Computed values

[DFT-r2SCAN] low-density amorphous InGaZnO4 (5.24 g/cm³), O atom (bonded to 3 In and 1 Zn; 2.65 Å from the defect) at interstitial H (charge -1; as H on metal; nearest metals Zn at 1.7 Å, Zn at 1.8 Å, In at 3.1 Å, In at 3.4 Å and Zn at 3.7 Å) (remark: not checked against measurements; a learned potential made the glass; the structure isn't a minimum in HSE06; usually not the lowest form at this charge; includes a lasting rearrangement of the glass; without the cell's charged background, about 0.2 eV higher per unit of positive charge; with the core hole its sign may differ): initial-state O 1s core-level binding energy shift relative to the O average in the defect-free film = 0.28 eV, O 1s BE shift (initial state only, same atom, defective minus pristine) = 0.05 eV
[DFT-r2SCAN] amorphous In-Ga-Zn oxide (In:Ga:Zn = 1:3:2), O atom (neighbours Ga at 1.85 Å (which has 4 O), Zn at 1.90 Å (4 O), Ga at 2.09 Å (5 O); 3.48 Å from the defect) at an O vacancy (charge +2; the missing O was bonded to 3 Ga; nearest metals Ga at 1.7 Å, Ga at 1.9 Å, Zn at 3.1 Å, Zn at 3.3 Å and Ga at 3.4 Å) (remark: not checked against measurements; a learned potential made the glass; includes a lasting rearrangement of the glass; without the cell's charged background, about 0.2 eV higher per unit of positive charge; with the core hole its sign may differ): initial-state O 1s core-level binding energy shift relative to the O average in the defect-free film = -0.45 eV, O 1s BE shift (initial state only, same atom, defective minus pristine) = -1.10 eV
[DFT-r2SCAN] non-crystalline Ga2O3, O atom (bonded to 3 Ga; 2.93 Å from the defect) at an O vacancy holding one H (charge +1; as H on metal; the missing O was bonded to 3 Ga; nearest metals Ga at 1.7 Å, Ga at 2.5 Å, Ga at 2.6 Å, Ga at 3.6 Å and Ga at 3.6 Å) (remark: not checked against measurements; a learned potential made the glass; includes a lasting rearrangement of the glass; without the cell's charged background, about 0.2 eV higher per unit of positive charge; with the core hole its sign may differ): initial-state O 1s core-level binding energy shift relative to the O average in the defect-free film = -0.07 eV, O 1s BE shift (initial state only, same atom, defective minus pristine) = 0.02 eV
[DFT-r2SCAN] amorphous In-Ga-Zn oxide (In:Ga:Zn = 2:1:2), O atom (bonded to 3 In; 3.20 Å from the defect) at interstitial H (charge +1; as a hydroxyl; nearest metals Zn at 2.4 Å, In at 2.5 Å, Ga at 2.5 Å, Ga at 2.5 Å and Zn at 2.6 Å) (remark: not checked against measurements; a learned potential made the glass; without the cell's charged background, about 0.2 eV higher per unit of positive charge; with the core hole its sign may differ): initial-state O 1s core-level binding energy shift relative to the O average in the defect-free film = -0.55 eV, O 1s BE shift (initial state only, same atom, defective minus pristine) = 0.01 eV